{"formula": "LuScSi2", "sg": "No. 38", "xc": "HSE06", "atomic volume [Å³ per atom]": 19}